Calculated properties

Compound  Case  Theory  Remark  Result
4H-SiC  P–H complex (P_C–H_i), 4H polytype, charge +1, spin 1/2, on the hexagonal site of C, about Cs symmetry, nucleus: Si with 3 C at 1.85 to 1.86 Å and 1 P at 2.18 Å, 3.88 Å from the atom with the most spin  DD-PBE0 on HSE06 geometries  this charge is never the stable one  integrated spin magnetization in the atom's Voronoi volume 0.098 electrons
Si  B–Ga complex (B_Si–Ga_Si), charge -1, spin 1/2, about C3v symmetry, nucleus: Ga with 1 B at 2.32 Å and 3 Si at 2.42 to 2.43 Å, part of the defect, 2.32 Å from the atom with the most spin  HSE06  probably depends on the cell's size  integrated spin magnetization in the atom's Voronoi volume 0.113 electrons; s-orbital spin population in the atom's PAW sphere 0.002 electrons; p contribution to the site's PAW-sphere spin magnetisation 0.116 electrons; integrated d spin density inside the atomic PAW sphere 0.010 electrons